Relaxed structures from a DFT study of interstitial Cl near the interface of amorphous Al2O3 on amorphous InGa3Zn2O8

They can include metastable forms and reference structures, such as a clean host or a free molecule. Learned potentials proposed many of the starting structures, and made any amorphous part.

A periodic cell (Al52ClGa30In10O158Zn20, net moment 1 μB), relaxed in r2SCAN:
271
Lattice="11 0 0 0 11 0 0 0 25.3497" pbc="T T T"
Ga 8.279 3.583 0.122
O 7.86 9.288 0.249
In 2.455 3.868 0.268
O 10.054 4.056 0.338
O 0.353 9.98 0.342
Zn 7.256 0.15 0.483
Zn 3.62 0.815 0.705
O 5.744 7.079 0.845
Ga 5.526 5.097 0.906
Ga 3.376 7.243 0.999
Ga 9.595 9.1 1.034
O 5.587 3.129 1.081
O 3.684 5.402 1.103
O 1.534 7.758 1.241
In 0.018 6.185 1.268
Cl 8.428 5.967 1.367
O 10.986 1.319 1.565
O 2.813 2.352 1.651
O 3.4 10.256 1.806
O 8.18 3.047 1.925
Zn 1.599 9.706 1.855
Zn 10.371 3.084 2.126
O 6.357 0.464 2.169
O 9.016 10.494 2.208
Ga 6.376 2.255 2.495
O 10.041 7.879 2.476
O 0.447 4.632 2.619
O 3.999 7.811 2.671
O 6.008 5.353 2.807
Ga 5.723 7.238 2.999
Ga 10.334 0.438 3.061
O 7.264 8.146 3.228
Zn 7.852 4.399 3.322
Ga 2.891 2.198 3.45
Ga 3.934 10.128 3.538
In 7.311 10.175 3.512
O 0.561 10.044 3.561
O 4.717 2.626 3.777
Zn 4.71 4.599 3.955
Zn 8.653 7.144 4.001
Ga 0.037 8.291 3.978
O 1.174 6.904 4.081
O 2.92 0.561 4.202
O 10.075 1.933 4.152
O 7.17 2.56 4.176
Ga 1.279 4.987 4.209
Zn 3.058 7.243 4.338
O 5.482 10.034 4.499
O 1.771 3.062 4.605
O 8.624 5.409 4.69
O 3.136 5.27 4.775
O 5.126 7.324 5.026
O 3.034 9.096 4.985
O 8.689 10.812 4.985
Ga 8.435 1.669 5.205
Zn 1.698 10.548 5.186
O 9.898 8.046 5.432
Ga 5.607 2.515 5.485
O 5.901 4.359 5.679
Zn 10.838 2.942 5.768
O 0.571 4.764 5.941
Ga 4.696 8.94 5.953
O 6.812 1.329 6.327
Zn 4.824 5.981 6.34
O 8.957 2.912 6.525
In 2.52 3.86 6.557
In 7.763 4.967 6.566
O 4.149 2.46 6.71
Zn 10.744 6.358 6.663
In 9.159 9.64 6.692
O 0.545 10.286 6.651
O 4.579 10.52 7.025
O 7.112 9.216 7.215
O 1.012 2.436 7.441
O 1.383 7.097 7.434
Ga 6.355 10.873 7.377
O 3.699 5.145 7.74
O 9.218 5.915 7.662
O 6.267 6.163 7.657
Zn 1.513 0.567 7.815
O 4.211 8.123 7.769
Ga 0.898 8.771 7.77
O 8.936 0.24 8.143
Ga 4.514 1.939 8.425
In 8.05 2.168 8.388
O 10.142 8.776 8.4
O 7.138 4.037 8.711
Zn 2.927 6.754 8.686
Ga 3.885 9.849 8.681
O 6.153 1.138 8.794
In 6.18 7.895 8.826
O 3.193 0.806 8.937
Ga 5.391 4.886 8.853
O 2.028 9.66 8.854
Ga 0.371 2.743 9.188
Zn 8.87 5.064 9.338
O 9.627 3.192 9.519
O 4.554 3.326 9.652
O 5.45 9.69 9.714
O 0.271 0.903 9.754
O 1.633 3.954 9.798
Ga 9.516 7.874 9.857
Ga 9.616 10.951 9.86
O 4.85 6.322 9.964
O 7.779 7.381 10.026
Zn 1.957 0.115 10.404
O 10.048 6.233 10.482
Zn 6.3 0.221 10.609
O 8.212 0.967 10.621
O 2.083 6.974 10.575
Ga 3.113 3.336 10.793
O 9.856 9.439 10.961
In 0.801 5.408 11.165
O 2.984 9.807 11.325
O 2.473 1.777 11.562
In 9.142 2.555 11.669
Zn 7.889 6.313 11.732
Ga 4.46 6.35 11.768
Ga 2.202 8.29 11.896
O 10.978 3.53 11.969
O 3.512 4.675 12.024
O 5.301 1.005 12.081
O 8.175 4.421 12.102
O 6.102 6.853 12.423
Zn 3.687 0.12 12.568
O 10.3 1.065 12.825
Ga 1.083 1.538 12.816
Ga 9.866 9.071 12.816
O 3.497 7.451 12.968
O 8.514 7.813 12.978
O 0.644 8.311 13.003
O 0.657 5.621 13.282
Ga 6.173 1.841 13.419
O 1.959 0.042 13.511
Ga 6.746 8.204 13.541
O 8.02 2.093 13.626
O 5.967 3.653 13.656
Al 0.064 4.039 13.691
Zn 4.08 4.104 13.75
Al 7.806 4.066 13.805
O 6.55 9.997 13.772
O 1.286 2.833 14.068
Al 0.71 7.035 14.273
O 9.705 9.995 14.404
Ga 9.434 0.912 14.578
O 9.538 4.021 14.571
O 7.49 5.567 14.779
Al 3.746 7.47 14.82
O 4.2 5.668 15.002
O 5.51 1.323 15.118
O 5.769 7.572 15.085
O 3.367 9.275 15.078
Al 1.993 10.436 15.149
O 2.094 6.77 15.27
O 10.332 7.245 15.314
Al 6.472 10.802 15.311
O 3.289 3.396 15.493
Al 5.872 5.739 15.613
Al 8.777 6.449 15.715
Al 1.444 2.482 15.84
O 8.072 0.317 15.906
O 10.538 1.877 15.869
Al 2.549 5.098 15.87
Al 9.941 8.961 15.903
O 2.276 0.926 16.033
O 0.66 9.618 16.044
O 0.846 4.253 16.098
O 8.271 8.175 16.071
Al 4.785 2.655 16.16
Al 9.857 3.542 16.379
O 5.83 4.074 16.471
O 5.745 9.764 16.511
Al 6.595 8.166 16.721
Al 4.074 9.332 16.729
O 8.143 2.823 16.91
O 9.024 5.144 16.92
O 4.081 7.617 16.985
O 6.722 6.318 17.167
Al 7.362 4.361 17.344
Al 8.026 1.17 17.47
O 4.334 1.883 17.639
O 2.685 5.282 17.608
O 2.896 10.153 17.621
O 1.584 2.5 17.799
Al 1.143 9.576 17.788
Al 2.7 0.977 17.911
Al 2.925 6.956 18.141
O 10.348 3.429 18.226
Al 1.242 4.319 18.237
O 10.247 9.073 18.154
O 6.593 0.57 18.316
O 1.454 7.919 18.262
O 6.914 8.486 18.441
O 9.418 0.784 18.491
O 0.941 0.172 18.604
Al 10.977 1.778 18.58
O 0.178 5.705 18.58
Al 7.304 6.79 18.92
Al 9.539 5.022 18.954
Al 10.806 7.396 19.001
O 7.581 4.666 19.076
O 9.041 6.808 19.1
Al 5.153 1.483 19.177
Al 6.425 9.992 19.35
Al 9.511 10.221 19.366
O 4.769 9.256 19.603
O 3.411 0.865 19.65
O 3.537 6.771 19.76
O 1.946 4.219 20.005
O 6.009 6.35 20.04
O 5.959 2.791 20.132
O 8.002 10.03 20.222
O 0.511 1.868 20.297
Al 1.065 0.111 20.491
Al 6.155 4.596 20.453
O 5.668 0.32 20.557
Al 4.971 7.756 20.609
O 2.166 9.674 20.599
O 9.838 4.697 20.718
O 0.207 7.428 20.739
Al 3.854 10.4 20.656
Al 2.994 5.456 20.767
O 10.501 10.298 20.791
Al 1.388 3.038 21.225
O 4.429 4.574 21.348
Al 6.566 1.567 21.477
Al 0.168 5.751 21.628
Al 1.803 8.103 21.553
O 6.342 8.453 21.581
O 8.263 2.084 21.676
Al 8.769 3.849 21.817
O 7.227 4.758 21.936
O 1.934 6.262 21.904
O 3.699 8.154 21.899
Al 7.662 9.494 21.89
O 2.781 2.363 22.146
O 1.098 0.327 22.289
O 0.658 4.076 22.397
O 3.966 10.856 22.507
Al 4.196 3.32 22.565
Al 10.693 10.143 22.603
O 9.172 9.002 22.732
O 7.047 0.009 22.76
O 5.686 2.381 22.797
Al 2.556 0.806 23.031
O 10.144 5.957 23.101
O 0.88 8.787 23.074
Al 8.751 1.606 23.376
Al 6.693 5.672 23.374
O 9.29 3.388 23.46
O 5.125 6.317 23.544
Al 4.293 7.822 23.493
Al 5.424 10.672 23.516
Al 9.398 7.449 23.608
O 10.045 0.474 23.848
Al 10.899 4.293 24.014
O 7.703 7.019 23.971
O 5.482 9.027 24.179
O 4.059 3.409 24.32
O 2.157 0.696 24.719
Al 5.702 2.555 24.668
O 6.728 4.441 24.719
O 2.973 8.001 24.661
O 7.635 1.867 24.796
O 0.645 2.692 24.771
Al 1.136 8.406 24.82
O 5.25 0.769 24.91
O 1.113 5.335 24.986
O 10.335 7.771 25.099
Al 6.703 8.058 25.062
Al 0.398 0.859 25.203

A periodic cell (Al52ClGa30In10O158Zn20, charge +1), relaxed in r2SCAN:
271
Lattice="11 0 0 0 11 0 0 0 25.3497" pbc="T T T"
Ga 8.312 3.463 0.058
O 7.878 9.261 0.209
O 0.3 9.958 0.262
In 2.501 3.971 0.374
Zn 7.425 0.145 0.641
O 10.155 3.104 0.586
Zn 3.526 0.883 0.683
Ga 5.512 5.099 0.911
O 5.886 7.065 0.893
Ga 3.331 7.389 1.035
Ga 9.581 9.048 1.02
O 5.325 3.12 1.091
O 3.678 5.542 1.12
Cl 8.713 5.683 1.17
O 1.517 7.832 1.257
In 0.133 6.269 1.464
O 0.244 0.979 1.731
O 2.655 2.393 1.7
O 3.321 10.255 1.693
O 7.91 3.032 1.827
Zn 1.447 10.166 1.869
O 8.945 10.523 2.125
O 6.278 0.44 2.159
Ga 6.263 2.255 2.449
Zn -0.001 2.816 2.367
O 9.994 7.863 2.508
O 0.68 4.574 2.593
O 4.079 7.934 2.663
O 6.054 5.345 2.784
Ga 5.797 7.231 2.912
Ga 10.195 0.324 3.221
Zn 7.943 4.309 3.25
O 7.311 8.15 3.255
Ga 3.906 9.986 3.412
Ga 2.921 2.158 3.492
In 7.25 10.184 3.528
O 0.495 10.001 3.647
O 4.713 2.619 3.79
O 1.21 6.853 3.941
Zn 4.805 4.605 3.993
Ga 0.065 8.242 3.991
O 2.901 0.464 4.084
O 10.112 1.983 4.109
O 7.157 2.507 4.145
Zn 8.643 7.127 4.081
Ga 1.366 4.956 4.244
Zn 3.105 7.203 4.312
O 5.424 10.009 4.455
O 8.638 5.349 4.633
O 1.79 3.004 4.655
O 3.189 5.242 4.779
O 8.81 10.834 4.861
O 5.13 7.301 5.008
O 3.007 9.039 4.969
Ga 8.441 1.691 5.179
Zn 1.732 10.524 5.195
O 9.933 8.008 5.45
Ga 5.642 2.47 5.483
O 5.928 4.318 5.698
Zn 10.858 2.947 5.82
O 0.618 4.764 5.949
Ga 4.675 8.928 5.921
O 6.855 1.253 6.284
Zn 4.851 5.986 6.35
O 8.976 2.892 6.515
In 7.788 4.939 6.541
In 2.56 3.829 6.597
O 4.182 2.422 6.704
Zn 10.791 6.337 6.725
In 9.225 9.653 6.676
O 0.569 10.281 6.659
O 4.602 10.5 7.004
O 7.184 9.215 7.177
O 1.437 7.094 7.418
Ga 6.376 10.839 7.386
O 1.035 2.434 7.464
O 9.24 5.867 7.64
O 6.308 6.15 7.643
O 3.737 5.131 7.742
Zn 1.522 0.559 7.842
O 4.242 8.11 7.757
Ga 0.934 8.759 7.78
O 8.999 0.242 8.125
Ga 4.547 1.93 8.431
In 8.087 2.155 8.401
O 10.175 8.749 8.389
O 7.167 4.023 8.705
Zn 2.972 6.747 8.695
Ga 3.912 9.838 8.668
O 6.191 1.134 8.771
In 6.222 7.885 8.799
O 3.23 0.792 8.935
Ga 5.431 4.877 8.851
O 2.057 9.656 8.859
Ga 0.399 2.75 9.217
Zn 8.884 5.07 9.342
O 9.652 3.192 9.518
O 4.587 3.32 9.65
O 5.506 9.696 9.664
O 0.31 0.903 9.762
O 1.667 3.968 9.789
O 4.877 6.32 9.948
Ga 9.548 7.877 9.864
Ga 9.653 10.955 9.857
O 7.814 7.357 10.002
Zn 2.004 0.125 10.418
O 10.094 6.231 10.455
Zn 6.324 0.221 10.604
O 8.238 0.973 10.595
O 2.121 6.988 10.573
Ga 3.144 3.346 10.788
O 9.876 9.445 10.954
In 0.841 5.42 11.164
O 3.032 9.811 11.325
O 2.49 1.799 11.56
In 9.149 2.564 11.665
Zn 7.894 6.327 11.731
Ga 4.468 6.368 11.752
Ga 2.219 8.307 11.896
O 0.001 3.53 11.952
O 3.516 4.695 12.014
O 5.314 1.022 12.056
O 8.195 4.438 12.095
O 6.109 6.878 12.402
Zn 3.707 0.133 12.578
O 10.304 1.085 12.824
Ga 1.088 1.574 12.804
Ga 9.876 9.088 12.816
O 3.504 7.455 12.964
O 8.518 7.834 12.962
O 0.656 8.329 12.998
O 0.646 5.636 13.275
Ga 6.173 1.87 13.396
O 1.962 0.068 13.488
Ga 6.748 8.226 13.525
O 8.02 2.112 13.612
O 5.969 3.681 13.636
Al 0.049 4.054 13.669
Zn 4.081 4.132 13.745
O 6.546 10.019 13.747
Al 7.809 4.085 13.797
O 1.267 2.856 14.08
Al 0.708 7.05 14.269
O 9.703 10.014 14.4
Ga 9.435 0.929 14.573
O 9.538 4.032 14.57
O 7.491 5.589 14.766
Al 3.744 7.482 14.809
O 4.201 5.686 15.003
O 5.503 1.349 15.093
O 5.765 7.596 15.069
O 3.354 9.292 15.055
Al 1.981 10.455 15.121
O 2.092 6.776 15.265
O 10.331 7.263 15.31
Al 6.466 10.828 15.284
O 3.282 3.415 15.485
Al 5.875 5.765 15.601
Al 8.773 6.47 15.708
Al 1.431 2.491 15.845
O 8.061 0.34 15.892
O 10.529 1.889 15.885
Al 2.551 5.11 15.873
Al 9.938 8.979 15.905
O 2.27 0.934 16.024
O 0.66 9.637 16.027
Al 4.784 2.679 16.142
O 0.84 4.264 16.141
O 8.265 8.197 16.056
Al 9.851 3.562 16.384
O 5.831 4.098 16.46
O 5.736 9.797 16.487
Al 6.588 8.2 16.699
Al 4.067 9.36 16.695
O 8.134 2.842 16.916
O 9.018 5.165 16.916
O 4.08 7.646 16.973
O 6.717 6.352 17.154
Al 7.359 4.386 17.337
Al 8.02 1.185 17.457
O 4.332 1.903 17.618
O 2.676 5.3 17.614
O 2.904 10.163 17.624
O 1.575 2.499 17.801
Al 1.146 9.59 17.764
Al 2.701 0.987 17.898
Al 2.918 6.981 18.118
O 10.227 9.082 18.119
O 10.329 3.436 18.241
Al 1.214 4.326 18.211
O 1.435 7.924 18.22
O 6.586 0.594 18.319
O 6.907 8.533 18.422
O 9.396 0.78 18.494
O 0.935 0.171 18.597
Al 10.963 1.776 18.563
O 0.154 5.701 18.624
Al 7.298 6.833 18.892
Al 9.507 5.027 18.994
Al 10.797 7.411 18.971
O 7.568 4.708 19.069
O 9.031 6.832 19.11
Al 5.149 1.507 19.154
Al 6.429 10.037 19.348
Al 9.489 10.206 19.351
O 3.438 0.883 19.637
O 3.514 6.814 19.746
O 4.796 9.309 19.662
O 1.91 4.223 19.998
O 5.995 6.404 20.01
O 5.946 2.872 20.075
O 7.988 10.01 20.243
O 0.483 1.853 20.285
Al 6.146 4.672 20.433
Al 1.037 0.102 20.482
O 5.716 0.409 20.601
Al 4.951 7.779 20.622
O 2.17 9.69 20.601
Al 2.975 5.469 20.719
O 0.23 7.456 20.7
Al 3.84 10.44 20.672
O 9.772 4.709 20.779
O 10.486 10.274 20.772
Al 1.357 3.025 21.199
O 4.41 4.615 21.325
Al 6.503 1.775 21.416
Al 0.167 5.78 21.547
Al 1.805 8.102 21.55
O 6.302 8.42 21.654
O 8.215 2.138 21.877
O 7.166 4.772 21.944
O 1.919 6.231 21.884
O 3.677 8.129 21.913
Al 7.654 9.415 21.887
Al 8.735 3.902 21.974
O 2.755 2.365 22.108
O 1.067 0.321 22.285
O 0.598 4.014 22.4
Al 4.124 3.373 22.546
O 3.943 10.861 22.514
Al 10.693 10.099 22.578
O 9.174 8.959 22.704
O 5.616 2.434 22.793
O 7.102 10.915 22.874
Al 2.521 0.826 23.028
O 10.297 6.071 23.072
O 0.885 8.778 23.068
Al 8.412 1.111 23.363
Al 6.67 5.631 23.43
Al 4.282 7.833 23.506
O 5.134 6.347 23.633
Al 9.414 7.449 23.628
Al 5.385 10.687 23.565
O 9.146 3.87 23.708
O 9.955 0.381 23.82
Al 10.857 4.442 23.923
O 7.724 6.975 23.972
O 5.451 9.04 24.22
O 3.942 3.49 24.287
O 2.034 0.856 24.698
Al 5.582 2.609 24.682
O 2.945 8.012 24.655
O 7.578 1.77 24.792
O 6.616 4.374 24.754
Al 1.114 8.437 24.836
O 5.097 0.848 24.862
O 0.157 2.681 24.932
Al 6.709 8.046 25.026
O 0.922 5.188 25.144
O 10.34 7.753 25.12
Al 0.29 0.795 25.192

A periodic cell (Al52ClGa30In10O158Zn20, charge -1), relaxed in r2SCAN:
271
Lattice="11 0 0 0 11 0 0 0 25.3497" pbc="T T T"
Ga 8.28 3.611 0.121
In 2.462 3.751 0.194
O 7.854 9.3 0.247
O 9.987 4.204 0.318
O 0.333 9.967 0.375
Zn 7.274 0.164 0.52
Zn 3.664 0.718 0.724
O 5.736 7.07 0.786
Ga 5.508 5.036 0.866
O 3.674 5.32 1.024
Ga 3.261 7.128 0.98
Ga 9.596 9.124 1.035
O 5.598 3.092 1.056
In 10.915 6.128 1.147
O 1.471 7.714 1.224
Cl 8.332 6.077 1.446
O 10.991 1.344 1.528
O 2.838 2.277 1.637
O 8.177 3.059 1.918
Zn 1.62 9.657 1.862
O 3.414 10.227 1.92
Zn 10.437 3.133 1.969
O 6.325 0.478 2.186
O 8.98 10.531 2.207
Ga 6.373 2.274 2.505
O 10.014 7.915 2.478
O 0.383 4.692 2.626
O 3.952 7.659 2.63
O 5.979 5.333 2.762
Ga 5.724 7.229 2.76
Ga 10.328 0.474 3.017
Zn 7.884 4.407 3.307
O 7.166 8.175 3.265
Ga 2.88 2.24 3.439
O 0.54 10.064 3.54
In 7.271 10.195 3.537
Ga 3.921 10.25 3.655
O 4.709 2.665 3.776
Zn 8.618 7.162 3.932
Zn 4.705 4.659 3.971
Ga 0.015 8.304 3.973
O 1.179 6.949 4.145
O 10.066 1.889 4.194
O 7.165 2.574 4.186
Ga 1.25 5.033 4.198
O 2.885 0.65 4.295
Zn 3.078 7.276 4.357
O 1.732 3.104 4.564
O 5.471 10.114 4.59
O 8.587 5.445 4.689
O 3.113 5.27 4.793
O 3 9.156 5
O 8.616 10.807 5.029
O 5.026 7.37 5.114
Ga 8.425 1.67 5.221
Zn 1.621 10.577 5.17
O 9.866 8.057 5.425
Ga 5.594 2.548 5.484
Zn 10.829 2.954 5.739
O 5.88 4.391 5.69
O 0.545 4.779 5.939
Ga 4.644 8.961 6.009
O 6.79 1.37 6.354
Zn 4.792 6.005 6.382
O 8.947 2.931 6.531
In 2.507 3.884 6.531
In 7.743 4.997 6.563
Zn 10.712 6.385 6.629
O 4.135 2.481 6.712
In 9.128 9.636 6.705
O 0.496 10.299 6.654
O 4.551 10.527 7.086
O 7.087 9.232 7.264
O 1.01 2.439 7.429
O 1.347 7.108 7.447
Ga 6.336 10.893 7.372
O 9.2 5.941 7.666
O 6.249 6.178 7.689
Zn 1.525 0.572 7.791
O 3.671 5.15 7.769
Ga 0.87 8.785 7.765
O 4.162 8.141 7.863
O 8.919 0.255 8.155
Ga 4.502 1.949 8.425
In 8.038 2.183 8.391
O 10.118 8.787 8.415
O 7.129 4.048 8.724
Zn 2.882 6.754 8.705
O 6.139 1.147 8.807
O 1.987 9.706 8.835
Ga 3.865 9.862 8.754
Ga 5.377 4.894 8.871
In 6.152 7.911 8.86
O 3.177 0.83 8.956
Ga 0.361 2.746 9.166
Zn 8.856 5.071 9.33
O 9.629 3.211 9.533
O 4.544 3.331 9.661
O 0.24 0.925 9.777
O 1.606 3.948 9.825
O 5.436 9.7 9.778
Ga 9.499 7.88 9.867
Ga 9.595 10.963 9.871
O 4.851 6.317 9.998
O 7.76 7.409 10.053
Zn 1.913 0.116 10.393
O 10.013 6.234 10.505
Zn 6.31 0.238 10.616
O 8.207 0.991 10.64
O 2.034 6.957 10.582
Ga 3.099 3.333 10.795
O 9.846 9.448 10.972
In 0.755 5.384 11.202
O 2.964 9.797 11.287
O 2.475 1.758 11.55
In 9.169 2.572 11.686
Zn 7.901 6.31 11.736
Ga 4.474 6.334 11.793
Ga 2.193 8.278 11.883
O 3.52 4.661 12.037
O 5.301 1.005 12.095
O 10.984 3.533 12.067
O 8.155 4.414 12.102
Zn 3.674 0.122 12.528
O 6.113 6.837 12.453
O 10.294 1.025 12.814
Ga 1.07 1.512 12.786
Ga 9.87 9.081 12.826
O 3.502 7.459 12.961
O 8.528 7.807 12.997
O 0.646 8.318 13.006
O 0.69 5.627 13.306
Ga 6.185 1.829 13.43
O 1.962 0.011 13.493
O 8.029 2.083 13.636
Ga 6.761 8.199 13.552
O 5.973 3.64 13.682
Al 0.153 4.047 13.838
Zn 4.081 4.076 13.754
Al 7.815 4.062 13.808
O 6.569 9.991 13.786
O 1.364 2.764 14.036
Al 0.723 7.05 14.28
O 9.711 9.988 14.425
Ga 9.441 0.903 14.573
O 9.53 4.016 14.573
O 7.494 5.564 14.787
Al 3.758 7.474 14.81
O 4.2 5.666 14.991
O 5.524 1.315 15.133
O 5.773 7.568 15.095
O 3.395 9.274 15.088
Al 2.016 10.43 15.136
O 2.109 6.799 15.28
O 10.348 7.246 15.329
Al 6.484 10.794 15.325
O 3.303 3.395 15.507
Al 5.872 5.737 15.611
Al 8.791 6.446 15.708
Al 1.485 2.478 15.81
Al 2.539 5.106 15.843
O 8.082 0.318 15.913
O 10.554 1.881 15.855
O 0.831 4.27 15.861
Al 9.957 8.959 15.929
O 2.296 0.916 16.032
O 0.686 9.613 16.037
O 8.28 8.167 16.078
Al 4.802 2.654 16.161
Al 9.846 3.535 16.364
O 5.835 4.078 16.478
O 5.761 9.751 16.523
Al 6.609 8.154 16.731
Al 4.091 9.316 16.743
O 8.147 2.828 16.921
O 9.036 5.147 16.921
O 4.093 7.601 17.002
O 6.725 6.31 17.173
Al 7.368 4.375 17.343
Al 8.032 1.172 17.472
O 4.349 1.885 17.639
O 2.645 5.266 17.588
O 2.917 10.152 17.625
O 1.605 2.54 17.758
Al 1.169 9.58 17.778
Al 2.72 0.979 17.9
Al 2.924 6.938 18.14
O 10.259 9.083 18.128
O 10.384 3.439 18.192
O 6.603 0.563 18.311
Al 1.281 4.308 18.344
O 1.464 7.919 18.253
O 9.439 0.797 18.477
O 6.925 8.472 18.452
O 0.965 0.19 18.579
Al 10.996 1.784 18.555
O 0.203 5.697 18.582
Al 9.555 5.021 18.946
Al 7.32 6.777 18.931
Al 10.826 7.393 18.999
O 7.595 4.68 19.073
O 9.063 6.809 19.091
Al 5.172 1.478 19.175
Al 6.434 9.977 19.36
Al 9.535 10.234 19.35
O 3.422 0.87 19.644
O 4.764 9.254 19.586
O 3.547 6.744 19.754
O 1.987 4.203 20.045
O 5.989 2.785 20.12
O 6.025 6.344 20.057
O 8.028 10.053 20.2
O 0.544 1.883 20.269
Al 1.094 0.126 20.482
O 5.686 0.315 20.547
Al 6.186 4.586 20.464
Al 4.978 7.757 20.601
O 2.177 9.677 20.587
O 9.863 4.668 20.689
O 0.237 7.431 20.725
Al 3.865 10.402 20.652
Al 3.021 5.456 20.809
O 10.529 10.31 20.769
Al 1.399 3.019 21.269
O 4.457 4.553 21.35
Al 6.609 1.556 21.46
O 6.359 8.493 21.523
Al 1.806 8.108 21.553
O 8.295 2.085 21.674
Al 0.166 5.748 21.655
Al 8.828 3.859 21.852
O 7.26 4.744 21.943
O 1.941 6.265 21.919
O 3.707 8.149 21.891
Al 7.687 9.51 21.866
O 2.805 2.344 22.159
O 1.116 0.348 22.275
O 0.641 4.078 22.398
O 3.985 10.857 22.483
Al 4.235 3.282 22.551
Al 10.707 10.16 22.591
O 7.073 0.008 22.745
O 9.183 9.019 22.702
O 5.723 2.348 22.78
O 10.058 5.988 23.009
Al 2.569 0.784 23.068
O 0.886 8.804 23.065
Al 8.763 1.576 23.379
Al 6.703 5.676 23.364
O 9.34 3.325 23.476
O 5.125 6.307 23.493
Al 4.273 7.801 23.499
Al 5.441 10.659 23.491
Al 9.38 7.462 23.57
O 10.064 0.449 23.835
O 7.687 7.045 23.947
Al 10.977 4.08 24.092
O 5.475 9.013 24.147
O 4.119 3.371 24.298
O 0.846 2.579 24.65
O 2.242 0.434 24.74
Al 5.733 2.504 24.656
O 6.741 4.458 24.714
O 2.944 7.961 24.658
O 7.644 1.867 24.798
Al 1.113 8.421 24.815
O 5.282 0.727 24.905
O 1.134 5.266 24.958
Al 6.707 8.074 25.039
O 10.311 7.772 25.068
Al 0.496 0.876 25.169
